With GGA-PBEsol, we obtain for CrIr₂Rh intermetallic (I4̄m2) (remark: without LO-TO splitting) a maximum zone-center phonon frequency (no LO-TO splitting) of 234 cm-1.

With rVV10, we obtain for Ti2Sn3S4Se6 (Cm) (remark: without LO-TO splitting) a maximum zone-center phonon frequency (no LO-TO splitting) of 317 cm-1.

With SevenNet-0 (machine-learned potential), we obtain for Ti₄InGeC₂ (P6̄m2) (remark: without LO-TO splitting) a maximum zone-center phonon frequency (no LO-TO splitting) of 519 cm-1.

With PET-OMat-S (machine-learned potential), we obtain for the yttrium copper phosphide YCu₃P₂ (P3̄m1) (remark: without LO-TO splitting) a maximum zone-center phonon frequency (no LO-TO splitting) of 285 cm-1.

With GGA-PBEsol, we obtain for Pt₂NiZn intermetallic (I4/mmm) (remark: without LO-TO splitting) a maximum zone-center phonon frequency (no LO-TO splitting) of 229 cm-1.

Calculations on Ge₃Si₂C (I4̄m2) with DFT-LDA (remark: without LO-TO splitting) yield a maximum zone-center phonon frequency (no LO-TO splitting) of 560 cm-1.

Calculations on Sn2GeSiO8 (Imm2) with MACE-MPA-0+D3(BJ) (machine-learned potential) (remark: without LO-TO splitting) yield a maximum zone-center phonon frequency (no LO-TO splitting) of 825 cm-1.

With SevenNet-0 (machine-learned potential), we obtain for MnAu₅Cu₆ intermetallic (Immm) (remark: without LO-TO splitting) a maximum zone-center phonon frequency (no LO-TO splitting) of 178 cm-1.

Calculations on PdAuCuSn₂ intermetallic (P3m1) with MACE-MPA-0 (machine-learned potential) (remark: without LO-TO splitting) yield a maximum zone-center phonon frequency (no LO-TO splitting) of 177 cm-1.

With rVV10, we obtain for HfSeHBr (R3m) (remark: without LO-TO splitting) a maximum zone-center phonon frequency (no LO-TO splitting) of 1153 cm-1.

Calculations on Nb₆CP₂ (C2/m) with GGA-PBEsol (remark: without LO-TO splitting) yield a maximum zone-center phonon frequency (no LO-TO splitting) of 619 cm-1.

Calculations on CaIr₂SiGe (P4/nmm) with MACE-MPA-0 (machine-learned potential) (remark: without LO-TO splitting) yield a maximum zone-center phonon frequency (no LO-TO splitting) of 384 cm-1.

With GGA-PBEsol, we obtain for Fr₂TaOCl₅ (I4mm) (remark: without LO-TO splitting) a maximum zone-center phonon frequency (no LO-TO splitting) of 904 cm-1.

Calculations on the lanthanum titanium aluminum germanide LaTiAlGe₂ (I4̄m2) with GGA-PBEsol (remark: without LO-TO splitting) yield a maximum zone-center phonon frequency (no LO-TO splitting) of 305 cm-1.

Calculations on the iridium palladium silicide IrPdSi₂ (P2₁/m) with PET-OMat-S (machine-learned potential) (remark: without LO-TO splitting) yield a maximum zone-center phonon frequency (no LO-TO splitting) of 407 cm-1.

With GGA-PBEsol, we obtain for Y₂Ag₂Sn intermetallic (P4/mbm) (remark: without LO-TO splitting) a maximum zone-center phonon frequency (no LO-TO splitting) of 191 cm-1.

With SevenNet-0 (machine-learned potential), we obtain for CrCo₃ intermetallic (I4/mmm) (remark: without LO-TO splitting) a maximum zone-center phonon frequency (no LO-TO splitting) of 224 cm-1.

Calculations on Zr5In (Cmmm) with MACE-MPA-0 (machine-learned potential) (remark: without LO-TO splitting) yield a maximum zone-center phonon frequency (no LO-TO splitting) of 133 cm-1.

With GGA-PBEsol, we obtain for Ag2PO4 (Fddd) (remark: without LO-TO splitting) a maximum zone-center phonon frequency (no LO-TO splitting) of 970 cm-1.

Calculations on Sr₃YZn₄ intermetallic (P4/mmm) with GGA-PBEsol (remark: without LO-TO splitting) yield a maximum zone-center phonon frequency (no LO-TO splitting) of 140 cm-1.

Calculations on La₃NiCu₃ intermetallic (C2/m) with GGA-PBEsol (remark: without LO-TO splitting) yield a maximum zone-center phonon frequency (no LO-TO splitting) of 209 cm-1.

With PET-OMat-S (machine-learned potential), we obtain for TiAu₃Zn₂ intermetallic (P4/mmm) (remark: without LO-TO splitting) a maximum zone-center phonon frequency (no LO-TO splitting) of 203 cm-1.

With GGA-PBEsol, we obtain for the lanthanum gallium oxide La₃GaO (C2/m) (remark: without LO-TO splitting) a maximum zone-center phonon frequency (no LO-TO splitting) of 335 cm-1.

With GGA-PBEsol, we obtain for Sr2ScBiO6 (R-3) (remark: without LO-TO splitting) a maximum zone-center phonon frequency (no LO-TO splitting) of 695 cm-1.